{"formula": "ordered Ta0.75Nb0.25C", "sg": "Cmmm, #65", "xc": "DFT-PBEsol", "near-Fermi-level density of states (DOS, window half-width ≈ 0.2 eV) [states/eV per atom]": 0.329}